DFT results

| Compound | System | Functional | Remark | Formation energy standard deviation among defect sites, charge -1 [eV] |
|---|---|---|---|---|
| interstitial fluorine in amorphous InGaZnO4 | EF at the CBM, referenced to ½F2 | HSE06 (relaxed in HSE06) | a learned potential made the glass; not checked against measurements | 0.23 |